Computed values

r2SCAN+rVV10 predicts that a neutral vacancy on the O sublattice (next to 2 Ti) in trigonal Ba3 O9 Pb1 Ti2 (space group P-3m1) (calculated in a cell of 30 atoms) has a calculated largest energy gap near the Fermi level of 2.479 eV and a calculated ε(lowest unoccupied) − ε(highest occupied) of 2.479 eV. HSE12 predicts that NaLa2NbO6 (space group R3) has a calculated largest energy gap near the Fermi level of 5.852 eV and a calculated ε(lowest unoccupied) − ε(highest occupied) of 5.852 eV. AM05 predicts that a (100) film of Nb2Au (about 8 Å thick, with Zr for the outermost Nb) has a workfunction of 2.8 eV. HSE06 gives the (010) surface of BaSrCrO4 (space group P21/m) (5.8 Å film) a magnetic moment of 0.3 μB per atom. LDA predicts that a neutral native S interstitial in rhombohedral Cd1 S3 Zn2 (space group R3m) (relative to the pure elements, supercell of 24 atoms) (remark: doubtful: it includes the strain energy of another functional's geometry) has a formation energy of 1.2 eV. HSE06 gives orthorhombic indium tantalate (space group Cmmm) a calculated min. direct gap of 4.191 eV. WC gives the (10-11) trigonal calcium nitride surface (space group P-3m1) (8.9 Å thick film) (remark: doubtful: it includes the strain energy of another functional's geometry) a specific surface energy of 0.7 J m-2. r2SCAN predicts that cubic Al1 Nb1 Ni4 (space group F-43m) has a calculated band gap of 0.0 eV. PET-OMat-S (machine-learned potential) predicts that monoclinic C1 Fe2 Si2 Zr2 (space group C2/m) has a bulk modulus K of 180 GPa. N12-SX gives the (11-20) rhombohedral O12 Sc6 Te1 surface (space group R-3) (9.2 Å thick film) a calculated band gap of 4.7 eV. LDA gives Sc4IrPt2Zn (space group R-3m) a mean density of states in a window of roughly ±0.4 eV centred on EF of 0.626 states/eV per atom. TM predicts that MnW3Fe2B4 (space group Amm2) has a calculated band gap of 0.0 eV. TASK predicts that Ta-site Sc in LiNbO3-type lithium tantalate (substitution level 1/14) has a total spin magnetic moment of the cell of 2 μ_B and a maximum atom-resolved spin moment of 0.510 μ_B. PBEsol gives the (110) surface of TiCo2Sn (space group P4/mmm) (6.5 Å film) a magnetic moment of 0.0 μB per atom. LDA gives tetragonal C1 N2 Nb1 Zr2 (space group I4/mmm) (remark: doubtful: it includes the strain energy of another functional's geometry) an enthalpy of formation of -1.8 eV atom⁻¹. r2SCANh gives Zn2MnNbO6 (space group P1) a V/N of 11 Å^3/atom. LDA gives Nb-site Hf in C15 NbCr2 (substitution level 1/8) a mean density of states in a window of roughly ±0.4 eV centred on EF of 1.050 states/eV per atom. HSE06 predicts that Al-site Si in orthorhombic Al2 Ge1 O4 (space group Ama2) (substitution level 1/12) has a unit-cell parameter a of 8.137 Å, a unit-cell edge length b of 9.635 Å, a c of 4.983 Å, an average distance from the dopant site to its 4 nearest neighbors of 1.628 Å and a relative change in mean atomic volume of 0.704 %. r2SCAN predicts that Mg-site Cu in monoclinic B1 Mg1 Rh3 (space group C2) (substitution level 1/6) has a unit-cell parameter a of 5.600 Å, a unit-cell edge length b of 8.154 Å, a c of 2.863 Å, an avg. dopant–NN distance of 2.178 Å and a relative change in mean atomic volume of -1.054 %. rev-vdW-DF2 predicts that tetragonal I4 Mo1 O1 (space group I4/m) has an enthalpy of formation of -0.9 eV atom⁻¹. LDA predicts that a 2D form of Br6 Ca2 Mn1 has an E_vac − E_CBM of 4.7 eV. LDA predicts that neutral Pt on the Si site (next to 4 Mo and 2 Pt) in orthorhombic Mo1 Pt2 Si3 (space group Pmc21) (relative to the pure elements, supercell of 24 atoms) (remark: doubtful: it includes the strain energy of another functional's geometry) has a formation energy of 2.5 eV. SCAN+rVV10 gives rhombohedral Ga1 Mg2 (space group R32) a mean density of states in a window of roughly ±0.2 eV centred on EF of 0.332 states/eV per atom. PBEsol+DMFT predicts that Ni-site Pt (next to 6 Au and 6 Ni) in trigonal Au2 Ni7 (space group P-31m) (substitution level 1/21) has a maximum PM-phase persistent d-shell moment of 0.442 μ_B and a largest equal-time local magnetic moment of any d shell of 1.040 μ_B. rVV10 gives Nb-site Hf (site 2 of 2) in trigonal Nb2 Pt1 S8 Ti1 (space group P3m1) (substitution level 1/8) a substitutional energy of -1.4 eV. ωB97X gives monoclinic Al7 As2 P5 (space group Cm) a calculated largest energy gap near the Fermi level of 6.792 eV and a calculated ε(lowest unoccupied) − ε(highest occupied) of 6.792 eV. HSE03 gives a (100)-cut slab of Ca2 Ge1 Ni2 (~9 Å thick, indexed on the ordered crystal's axes, outermost Ca replaced by Ba) a workfunction of 1.9 eV. HSE06 gives a (10-10)-cut slab of Au1 In1 Pd2 Sn2 (~12 Å thick, indexed on the ordered crystal's axes, outermost Sn replaced by Pb) (remark: doubtful: the cells may differ in a second way, such as a distortion that only some of them made, so their differences needn't come from the stated change) a workfunction of 4.0 eV. AM05 predicts that a (010) film of Mg2ZnSi (about 8 Å thick (on the ordered crystal's own axes), with Al for the outermost Mg) has a calculated band gap of 0.0 eV. r2SCAN gives monoclinic Co7 Ga2 La3 (space group C2/m) a mean density of states in a window of roughly ±0.4 eV centred on EF of 0.866 states/eV per atom, a spin polarization P close to the Fermi level of -50.00 % and a maximum atom-resolved spin moment of 1.607 μ_B. MACE-MPA-0 (machine-learned potential) gives a neutral Al-on-Ti antisite in TiAl2 (space group Pmmn) (24-atom cell, Al-rich) a formation energy of -0.3 eV. rSCAN predicts that TaNbRu3Co3 (space group P-4m2) (remark: doubtful: it includes the strain energy of another functional's geometry) has an enthalpy of formation of -0.1 eV atom⁻¹.